## momoiite (Mn3V2Si3O12)
harmonic phonons (r²SCAN+U, with PBEsol+U's Born charges) results
1D u_rms(O) at 298 K (r2SCAN+U): 0.08 angstrom
average phonon frequency of O (r2SCAN+U): 481 cm^-1